Comparing methods with experiment: density

FeF2 (P42/mnm)
- calculated, DFT (PBEsol): 4.389 g/cm³
- calculated, HSEsol: 4.38 g/cm³
- expt.: 4.28 g/cm³ (rutile)

Bi6O7Cl3F (Pnma)
- calculated, DFT (r2SCAN): 8.18 g/cm³
- expt.: 8.27 g/cm³ (single crystal)

RbAuCl4 (C2/c)
- calculated, DFT (r2SCAN): 3.94 g/cm³
- calculated, r2SCAN+rVV10: 4.17 g/cm³
- calculated, DFT (PBE): 3.58 g/cm³
- expt.: 3.95 g/cm³

K3Mn2Cl7 (I4/mmm)
- calculated, r2SCAN+U+rVV10: 2.5 g/cm³
- calculated, DFT (PBE): 2.403 g/cm³
- calculated, r2SCAN+U: 2.46 g/cm³
- expt.: 2.45 g/cm³ (K3Mn2Cl7 type, tetragonal, pycnometry)